Within HSE06 (relaxed in HSE06), an O vacancy in amorphous InGaZnO4 (168-atom sample no. 2) (remark: a learned potential made the glass; not checked against measurements; the RPA puts such levels lower in energy) is found to have an E_CBM − ε(+2/0), each charge state in its own ground-state site of -0.24 eV.

Mo(110) with W in a quarter of its top layer was studied in DFT-PBEsol (remark: the added element's arrangement is assumed), where its work function Φ equals 4.77 eV.

Within r2SCAN-D4/SMD//B3LYP-D4, the B-O hydrolysis step in acidic wet etching of B2O3 (modeled by the B(OH)2-OB(OH)2 cluster) with aqueous H3O⁺ (3 additional explicit H₂O, etchant at 1 mol L⁻¹, associative reaction path) (remark: this method missed its lab check; probably too high, as the hydronium must stay beside the bond) is found to have a Δ‡G at 25 °C (greatest increase from the reactants or any preceding local minimum) of 58.4 kJ/mol and a log10 of the pseudo-first-order Eyring rate constant per bond in s⁻¹ at 25 °C and 1 mol/L etchant of 2.6.

The etch step (*Si)GeCl3 + Cl2(g) → *SiCl + GeCl4(g) (Cl2 breaking the last Ge-Si back bond) on H-terminated Si(111) with one H per top-layer Si atom (periodic surface cell, 1.15 nm² in area) was studied in HSE06-D3(BJ)//r2SCAN+rVV10 (remark: not checked against measurements), where its adsorption energy before reaction (negative if bound) equals -0.32 eV and its reaction energy from the separated reactants to the separated products equals -2.34 eV.

an isolated pair of neutral Rb and Sn atoms (lowest electronic state found, relative to the separate atoms) was studied in scalar-relativistic PBE0 (remark: not checked against measurements), where its energy relative to the separated atoms at R = 0.7 Å equals 937.1 eV, its energy relative to the separated atoms at R = 0.8 Å equals 569.5 eV, its energy relative to the separated atoms at R = 0.9 Å equals 352.3 eV, its energy relative to the separated atoms at R = 1 Å equals 226.3 eV, its energy relative to the separated atoms at R = 1.1 Å equals 150.6 eV and its energy relative to the separated atoms at R = 1.2 Å equals 102.8 eV.

thiophene adsorbed on amorphous HfO2 with 6.7 OH per nm² (adsorbed as the whole molecule, 0.84 per square nanometre) was studied in r2SCAN+rVV10 (remark: one small patch, and a learned potential made the glass), where its net QTAIM charge of the adsorbate equals 0.01 e and its adsorbate-induced shift of the vacuum level equals -0.05 eV.

O on N's site in wurtzite AlN [P63mc] (charge -1, O relaxed off the site, no free-carrier scattering, 1e20 defects/cm³) was studied in PBEsol (partly with r2SCAN force constants) + T-matrix and Boltzmann transport (remark: the same calculation in r2SCAN missed its lab check on dopants that give free carriers; the defect's scattering is probably a little low), where its mean defect-induced phonon scattering rate at 2 THz equals 8.6 ns⁻¹, its mean defect-induced phonon scattering rate at 3 THz equals 210 ns⁻¹, its mean defect-induced phonon scattering rate at 4 THz equals 48 ns⁻¹, its mean defect-induced phonon scattering rate at 6 THz equals 100 ns⁻¹, its mean defect-induced phonon scattering rate at 8 THz equals 110 ns⁻¹ and its mean defect-induced phonon scattering rate at 12 THz equals 110 ns⁻¹.

N on O's site in amorphous In-Ga-Zn oxide (In:Ga:Zn = 3:2:1) (at an O site originally bonded to Ga at 1.85 Å, Ga at 1.97 Å, In at 2.25 Å, In at 2.63 Å) was studied in DFT (r2SCAN) (remark: a learned potential made the glass; not checked against measurements, and a related check on crystals missed; the RPA puts such levels lower in energy; one site in one model; includes a lasting rearrangement of the glass), where its (+/-) defect level below the bottom of the conduction band equals 1.14 eV.